[HSE06] hexagonal La2O3 in P-3m1, Al on La's site next to a vacancy of O, charge -2, spin 1, on the O site with 4 La at a mean 2.39 Å, about C1 symmetry, nucleus: La with 7 O at 2.31 to 2.75 Å, 8.73 Å from the atom with the most spin (remark: hardly checked against measurements for such a metal; the ground state is unsure; probably depends on the cell's size; the orbital term is left out, and may be large; the isotropic part lacks core polarization): smallest-magnitude principal value of the ¹³⁹La hyperfine tensor = 12.6 MHz, intermediate-magnitude principal value of the ¹³⁹La hyperfine tensor = 13.2 MHz, largest-magnitude principal value of the ¹³⁹La hyperfine tensor = 13.5 MHz
[DD-RSH-CAM] α-molybdenum ditelluride, Ptᵢ (remark: a lower state may be missing; a further charge may be stable; this method missed its lab check): stable dopant charge state q (the only one) = 0.00 e
[ωB97X-D3(BJ)] reaction of HfI₄ with H₂O₂ to form Hf(OOH)I₃ and HI in the gas phase: length of the newly formed Hf–O bond in the first product = 1.99 Å, Mayer bond order between the newly bonded Hf and O atoms in the first product = 1.32, Hirshfeld charge q(Hf) in the first product = 0.48 e, length of the new hydrogen–iodine bond in the second reaction product = 1.61 Å, MBO of the newly formed H–I bond in product 2 = 0.99
[HSE06] diamond-cubic germanium in Fd-3m, nearest-neighbor N_{Ge}–Sb_{Ge} pair, in its lowest form at each charge: lowest principal elastic dipole moment at charge 0 (positive sign: defect expands the lattice) = -11.8 eV, middle principal value of the elastic dipole tensor Pij at q = 0 (positive = expands the crystal) = -11.8 eV, largest principal value of the elastic dipole tensor in charge state 0 (positive for lattice expansion) = 7.7 eV
[r2SCAN] Cl/Mo(100) at a coverage of 1.3 atoms/nm², recoil ejection of Cl from the surface, kick along the outward normal to the Cl atom, which has 2 Cl-Mo bonds to the surface and is outermost, 0.79 nm² cell at 0 K: average Cl-Mo bond length to the surface before the kick = 2.50 Å, Bader charge on the kicked Cl atom before the kick = -0.62 e, average net atomic charge (Bader) per Mo atom bonded to it before the recoil is applied = 0.19 e
[PBEsol on r2SCAN geometries] cubic purple gold in Fm-3m, Fe_{Al} (remark: not checked against measurements): solution energy of Fe relative to bulk Fe and bulk Al = 1.80 eV
[LAK on r2SCAN geometries] amorphous multicomponent oxide with In, Ga and Zn cations in a mole ratio of 3:1:2, O atom (bonded to 2 In and 2 Zn; 2.67 Å from the defect) at an O vacancy (charge 0; the missing O was bonded to 3 In and 1 Ga; nearest metals In at 1.9 Å, In at 2.1 Å, In at 2.3 Å, Ga at 2.9 Å and Zn at 3.3 Å) (remark: such values missed their lab check; a learned potential made the glass): ¹⁷O quadrupolar coupling constant C_Q = 2.17 MHz
[PBEsol] a-InGaZnO₄ surface at a coverage of 6.9 OH/nm², band of the bend of OH bonded to Mo (mixed with the torsion of OH bonded to Mo; one mode per cell) at the reacting site after the step O-MoO2Cl* + H2O → O-MoO2(OH)* + HCl (earlier: MoO2Cl2 binds at O-H and loses Cl as HCl), 1.2 nm² cell (remark: not checked against measurements; one small patch, and a learned potential made the glass; the product may have lower forms): surface-normal component of the infrared intensity per cell = 0.9 km/mol
[HSE06-D3(BJ)//r2SCAN+rVV10] otherwise clean GaN(10-10) surface, reaction H* + H* → H2(g) (recombinative desorption) at two bonded surface atoms (B-H and N-H), 1.32 nm² cell (remark: not checked against measurements): energy of reaction to the separated products = 0.90 eV, ΔE_rxn (adsorbed products, before desorption) = 0.79 eV, E_des of the gaseous product = 0.11 eV
[HSE06] interstitial O near the interface of SiO2 on Si0.75Ge0.25(001) strained to Si, 1.8 Å into the Si0.75Ge0.25 from interface 1, bonded to 2 Si at charge 0, bonded to 2 Si at charge -2, Fermi level at the VBM of Si0.75Ge0.25, against O2 molecules (remark: one site in one model; its depth differs with its charge; not checked against measurements): E^f (q = -2) = 1.07 eV
[PBEsol] cubic tantalum metal in Im-3m, Ru randomly substituted for Ta, 6.0 per 100 lattice sites: typical Ru–Ru nearest-neighbor distance = 3.56 Å, typical separation of Ru from its nearest Ta neighbour = 2.74 Å, typical Ta–Ta nearest-neighbor distance = 2.80 Å
[r2SCAN+rVV10//rev-vdW-DF2] reaction (CH3)2NNH2* → N(CH3)2* + NH2* on Rh(111) precovered with 1.9 (MeCp) per nm², 1.57 nm² cell (remark: the same calculation in rev-vdW-DF2 missed its lab check on clean surfaces' barriers; the slab's lower magnetic state isn't used; the clean surface's cell may differ in width): ΔETS relative to the clean surface (gas-phase reference for both) = 0.44 eV
[ωB97M-V//ωB97X-D3(BJ)] product complex of the gas-phase ligand exchange Co(tmeda)Cl2 + Al(CH3)3 → Co(tmeda)(CH3)Cl + Al(CH3)2Cl, quartet; tmeda: tetramethylethylenediamine (remark: not checked against measurements): relative enthalpy ΔH at 298 K (isolated reactants taken as zero) = -85.1 kJ mol⁻¹
[r2SCAN] amorphous multicomponent oxide with In, Ga and Zn cations in a mole ratio of 1:1:4, O atom (bonded to 2 In, 1 Ga and 1 Zn; 2.85 Å from the defect) at an O vacancy holding two H (charge 0; as two H on metals; the missing O was bonded to 2 In and 2 Zn; nearest metals In at 2.0 Å, Zn at 2.1 Å, Zn at 2.2 Å, In at 2.9 Å and Ga at 3.1 Å) (remark: not checked against measurements; a learned potential made the glass; with the core hole its sign may differ): initial-state O 1s binding energy relative to the average for oxygen in the defect-free film = 0.07 eV, initial-state O 1s core-level shift (CLS) from the same atom's binding energy in the pristine structure = 0.06 eV
[r2SCAN] oxygen-vacancy–fluorine complex near the interface of an amorphous ZrO₂ film on amorphous Al₂O₃, 1.9 Å into the amorphous Al2O3 from interface 1 (remark: one site in one model; a lower structure may be missing; not checked against measurements): DFT reaction energy of passivation against F₂ molecules, EF at mid-gap in amorphous ZrO₂ (negative values exothermic) = -3.83 eV, passivation energy relative to HF less 1/2 H₂, EF at midgap of amorphous ZrO₂ (negative if exothermic) = -1.02 eV
[r2SCAN on HSE06 geometries] polar orthorhombic hafnium dioxide in Pca2₁, nearest-neighbor La_{Hf}–Hᵢ pair, charge -1, spin 1/2, about C1 symmetry, nucleus: Hf with 7 O at 2.00 to 2.29 Å and 1 H at 2.21 Å, 2.21 Å from the atom with the most spin (remark: this charge is never the stable one; the electron may be partly the host's own): Voronoi spin population of the atom = 0.044 electrons
[r2SCAN] P-on-Si substitution at the tetragonal-MoSi₂(110)/Ti(0001) coincidence interface, one solute atom per 0.71 nm², matched at 4:9 surface cells, rotated by 0.1°, Ti strained by 2.8% and 2.5% (remark: not checked against measurements; an idealized interface, with no sites tried inside the Ti; a lower structure may exist; a lower, rearranged form isn't counted; the conductor would break within itself first): fracture-surface segregation energy of a substitutional solute relative to bulk MoSi₂, solute on the MoSi₂ side (negative if bound) = -0.38 eV
[ωB97X-D3(BJ)] transition state of the gas-phase ligand exchange V(N(CH3)2)4 + Si2H6 → VH(N(CH3)2)3 + CH3N(CH3)SiH2SiH3, doublet path: breaking V–N bond length = 2.05 Å, Mayer bond order (MBO) of the V–N bond being broken = 0.51, breaking Si–H bond length = 1.60 Å, Mayer bond order (MBO) of the Si–H bond being broken = 0.57, bond-forming V···H distance = 1.89 Å, V–H Mayer bond order (forming bond) = 0.33
[transition-state theory on RPBE//r2SCAN+rVV10] β-Si3N4(0001) with 6.0 F and 6.0 NH per nm², etch step (*N)2(*NH)SiF + CF4(g) → (*N)2SiF2 + *NH(CF3) (CF4 breaking the Si-N back bond (to *NH)), 1.50 nm² cell (remark: r2SCAN+rVV10 missed its lab check on barriers; a structure isn't fully relaxed): log10(r/s⁻¹) for barrier crossing per vacant site from the gas at 1 Torr and 25 °C = -83.4, log10(r/s⁻¹) for barrier crossing per vacant site from the gas at 1 Torr and 250 °C = -46.9, log10(r/s⁻¹) for barrier crossing per vacant site from the gas at 1 Torr and 600 °C = -27.3
[a mean-field microkinetic model on r2SCAN+rVV10//rev-vdW-DF2 (worse than guessing on published processes)] thermal ALD of Cu on Cu(111) from [Cu(Me-amd)]2, then NH3, then H2, doses: 10 Pa for 2 s then 100 Pa for 10 s then 100 Pa for 10 s, with 5 s purges, Me-amd: N,N'-dimethylacetamidinate (remark: this model missed its lab check; the precursor already loosens a ligand as it lands; the model has no sink for the precursor's carbon, so any that stays limits growth): lower limit of the ALD temperature window (scanned from 50 to 400 °C) = 50 °C
[HSE06] Ti-alloyed polar Pca2₁ Hf₀.₇₅Zr₀.₂₅O₂ with Ti on 6.25% of cation sites, stress-free, one quasi-random Hf23Zr7Ti2O64 cell: mean static dielectric constant at fixed strain = 24.2, εaa(0) at fixed strain, a being the long axis = 20.7, static relative permittivity εr along the b axis at constant strain = 26.1, static dielectric constant along the polar c axis at fixed strain = 25.7
[r2SCAN on HSE06 geometries] corundum (aluminium oxide), nearest-neighbor C_{O}–Ge_{Al} pair, charge +1, spin 1, about C1 symmetry (remark: such values missed their lab check; not corrected for spin contamination): spin-spin dipolar zero-field splitting parameter D = 22432 MHz, unsigned ZFS E value (electron spin dipolar term only) = 231 MHz
[LAK on r2SCAN geometries] amorphous indium-zinc oxide (1:5 In:Zn), O atom (bonded to 2 In and 2 Zn at 1.98 to 2.21 Å), defect-free, quenched sample 5 (remark: such values missed their lab check; a learned potential made the glass): ¹⁷O quadrupolar coupling constant C_Q = 1.69 MHz
[r2SCAN on r2SCAN+rVV10 geometries] bare Pt(111), Si atom (in C6H18N3Si; bonded to 3 N, and to Pt of the surface) of reacted SiH(NMe2)3 (split into C6H18N3Si (on Pt) and H (on Pt)), coverage 0.94 per nm² (remark: other products may be lower): initial-state Bader charge of Si (no core hole) = 2.76 e, final-state partial charge on Si from Bader analysis, including the charge of the core hole = 2.10 e, extra electrons in the adsorbate's Bader volumes with the core hole relative to the ground state (overestimate of charge transfer) = 1.29